Computed values

PBEsol predicts that MgCdSTe (112̄0) (space group R3m) (4.3 Å film) has a surface energy γ of 0.28 J/m2. HSE06 predicts that substitutional Au on the Pd site (Au_Pd) in PdNi₃GeSi (space group P3m1) (1 in 6) has an electronic DOS in a window of about ±0.4 eV centered on the Fermi energy of 0.315 states/eV per atom. PBEsol gives Nb₂Co₂In (100) (space group P4/mbm) (7.0 Å film) a work function Φ of 4.13 eV. HSE06 gives HfNb₂N (space group P4/nmm) a theoretical bandgap of 0.00 eV. PET-OMAD-S (machine-learned potential) gives Zr₃Ti₃GeSi₂ (space group P6̄2m) a bulk modulus of 123 GPa. r2SCAN+rVV10 predicts that silicon monotelluride (SiTe) (space group R3̄m) (remark: doubtful) has an electronic DOS in a window of about ±0.4 eV centered on the Fermi energy of 0.232 states/eV per atom. r2SCAN+rVV10 gives the (110) surface of Pb7S3Se4 (space group C2/m) (8.3 Å film) an electron affinity χ of 3.70 eV. r2SCAN gives Ag₂GaBO₄ (100) (space group I4̄) (7.3 Å film) an electron affinity χ of 4.41 eV. PBEsol predicts that NaAgIn₂Te₄ (space group I4̄2m) (remark: without LO-TO splitting) has a top zone-centre optical mode of 189 cm^-1. MACE-MPA-0 (machine-learned potential) predicts that Fe₁₀Si (space group C2/m) has a bulk modulus of 197 GPa. r2SCAN+rVV10 gives substitutional Ru on the Al site (Ru_Al) (next to 8 Al and 3 Mn) in gamma2-Mn₅Al₈ (1 in 16) an electronic DOS in a window of about ±0.4 eV centered on the Fermi energy of 0.449 states/eV per atom, a spin polarization ratio near the Fermi energy of -32.99 %, a net μ_spin per cell of 30.65 μ_B and a largest atomic spin magnetic moment of 3.474 μ_B. HSE06 predicts that La₂Ni (110) (space group C2/m) (14.0 Å film) (remark: doubtful: the cells may differ in a second way, such as a distortion that only some of them made, so their differences needn't come from the stated change) has a work function Φ of 2.80 eV. HISS gives fluorite protactinium dioxide (110) (9.5 Å film) (remark: doubtful: it includes the strain energy of another functional's geometry) a surface energy γ of 1.44 J/m2. HLE17 predicts that substitutional Pb on the In site (Pb_In) in Mg₂AgInTe₄ (space group I4̄2m) (1 in 5) has a net μ_spin per cell of 0.986 μ_B and a largest atomic spin magnetic moment of 0.123 μ_B. HSE06 predicts that a neutral O interstitial (Oᵢ) in Sr₂HfPtO₆ (space group C2/m) (30-atom cell) has a maximum change in position of a host atom of 0.385 Å. r2SCAN gives Co₃Zn (101̄0) (space group R3̄m) (5.1 Å film) a magnetic moment of 1.39 Bohr magnetons per atom. r2SCAN gives SrAu₃Si₂ (100) (space group C2/m) (7.3 Å film) a theoretical bandgap of 0.00 eV. PBEsol gives Ba4SiCl4 (space group C2/m) (remark: without LO-TO splitting) a top zone-centre optical mode of 235 cm^-1. PBEsol gives Sb substituting for Bi in Pd5ZnBi (space group P4/mmm) (1 in 4) a ΔE_sub of -0.65 eV. r2SCAN+D3(BJ) predicts that a sheet of HfSn₂S₄Se₂ (space group C2/m) (3 layers) has a hole eff. mass (directional harmonic avg.) of 0.256 m₀. vdW-DF-C09 predicts that Sr₂SCl₂ (space group C2/m) has a bulk modulus of 28 GPa. SevenNet-l3i5 (machine-learned potential) predicts that neutral Ge on the Sr site (Ge_Sr) in SrGeSe₃ (space group C2/m) (30-atom cell, from the pure elements) has a defect formation energy of 3.92 eV. r2SCAN gives BaNiSi (001) (space group Cmce) (15.0 Å film) an electronic DOS in a window of about ±0.2 eV centered on the Fermi energy of 0.767 states/eV per atom. r2SCAN gives Y₈CoCu₃S₄ (space group Cm) a mean separation ⟨d⟩ between copper and its 2 closest neighbors of 2.579 Å and a mean separation ⟨d⟩ between cobalt and its 2 closest neighbors of 2.552 Å.